First-principles data

| compound | space group | system | method | remark | formation energy E_f [eV] |
|---|---|---|---|---|---|
| Li2PdTeO6 | R3 | neutral V_{Pd} defect, supercell size: 40 atoms, reference: pure elements | DFT-HSE06 | doubtful: it includes the strain energy of another functional's geometry | 9.67 |
| ruthenium nickel germanide RuNiGe4 | Fmmm | neutral V_{Ru} defect, supercell size: 24 atoms, reference: pure elements | r2SCAN+rVV10 | - | 1.67 |